We ran HSE12 on Pd3As [P1] and found that its density of states within about 0.4 eV of the Fermi energy is 0.289 states/eV per atom.
We ran OFR2 on Y3AlC3 [Pmma] and found that its density of states within about 0.4 eV of the Fermi energy is 0.311 states/eV per atom.
We ran revTPSS on Ge substituting for Al (next to 3 Mg and 6 Y) in MgYAl [P31m] (1 in 9) and found that its density of states within about 0.4 eV of the Fermi energy is 0.445 states/eV per atom.
When La2Co5B4 [Fmmm] is calculated with TM, the density of states within about 0.4 eV of the Fermi energy is 0.468 states/eV per atom.
We ran BEEF-vdW on Nb6W [C2/m] and found that its density of states within about 0.4 eV of the Fermi energy is 1.253 states/eV per atom.
We ran r²SCAN+SOC on a neutral C vacancy (next to 4 Hf and 2 Ta) in Hf2Ta2C3N [Pmmm] (32-atom cell) and found that its density of states within about 0.4 eV of the Fermi energy is 0.264 states/eV per atom.
When Mg2Au3AgHg3 [Cm] is calculated with DFT (r2SCAN), the density of states within about 0.4 eV of the Fermi energy is 0.244 states/eV per atom.
We ran HISS on a neutral N vacancy (next to 4 Ga) in Ga4AlN2As3 [R3m] (30-atom cell) and found that its density of states within about 0.4 eV of the Fermi energy is 0.146 states/eV per atom.
We ran DFT-PBEsol on a neutral vacancy on the Ga sublattice (site 2 of 3) in Ba2Zn3Ga4Sn [P-4m2] (30-atom cell) and found that its density of states within about 0.4 eV of the Fermi energy is 0.361 states/eV per atom.
We ran hybrid DFT (HSE06) on Nb substituting for Ge in A15 Mo3Ge [Pm-3n] (12.5% Nb) and found that its density of states within about 0.4 eV of the Fermi energy is 0.436 states/eV per atom.
When V6BC3 [C2/m] is calculated with DFT (r2SCAN), the density of states within about 0.4 eV of the Fermi energy is 0.457 states/eV per atom and the enthalpy of mixing ΔH_mix from the Cmcm end members V3C2 and V3B2 is 47.74 meV atom⁻¹.
We ran hybrid DFT (HSE06) on a neutral Pd-on-In antisite in RhPd2In4 [I4/mmm] (28-atom cell) and found that its density of states within about 0.4 eV of the Fermi energy is 0.358 states/eV per atom.
When V4MnAl [P4/mmm] is calculated with MS0, the density of states within about 0.4 eV of the Fermi energy is 1.112 states/eV per atom.
When Ni substituting for Rh in TiRhAl5 [P4/mmm] (1 in 4) is calculated with DFT (r2SCAN), the density of states within about 0.4 eV of the Fermi energy is 0.383 states/eV per atom.
When Mg4In4Sn [I4/mmm] is calculated with HSE12s, the density of states within about 0.4 eV of the Fermi energy is 0.359 states/eV per atom.
We ran vdW-DF2 on Y5ScSb6 [C2/m] and found that its density of states within about 0.4 eV of the Fermi energy is 0.151 states/eV per atom.
When LaIrO4 [P2_1/c] is calculated with hybrid DFT (HSE06), the density of states within about 0.4 eV of the Fermi energy is 0.378 states/eV per atom.
When a neutral vacancy on the Ge sublattice (next to 3 Ge and 1 Si) in ordered Sn0.125Ge0.625Si0.25 [Pmm2] (32-atom cell) is calculated with DFT-PBEsol, the density of states within about 0.4 eV of the Fermi energy is 0.249 states/eV per atom.
We ran hybrid DFT (HSE06) on a neutral Sc vacancy in YScCu [I4mm] (27-atom cell) and found that its density of states within about 0.4 eV of the Fermi energy is 0.710 states/eV per atom.
When a neutral vacancy on the La sublattice in La4RhPd [P4/mcc] (24-atom cell) is calculated with DFT-PBEsol, the density of states within about 0.4 eV of the Fermi energy is 1.135 states/eV per atom.
When C substituting for N (next to 4 Cr, 1 Mo and 1 Ta) in TaMo2CrN2 [P4mm] (1 in 8) is calculated with DFT (r2SCAN), the density of states within about 0.4 eV of the Fermi energy is 0.381 states/eV per atom, the spin polarization around the Fermi energy is 6.15 %, the M_tot per cell is 7.911 Bohr magnetons and the maximum spin magnetic moment on a single atom is 2.312 Bohr magnetons.
When a neutral W-on-Co antisite in WMoRu5Co [Amm2] (32-atom cell) is calculated with DFT (r2SCAN), the density of states within about 0.4 eV of the Fermi energy is 0.870 states/eV per atom.
When Ti5Mn4Ru [P4/mmm] is calculated with DFT (r2SCAN) (remark: doubtful), the density of states within about 0.4 eV of the Fermi energy is 0.798 states/eV per atom, the spin polarization around the Fermi energy is -63.14 % and the maximum spin magnetic moment on a single atom is 2.234 Bohr magnetons.
When TiNb5C2N4 [P1] is calculated with DFT-PBEsol, the density of states within about 0.4 eV of the Fermi energy is 0.427 states/eV per atom.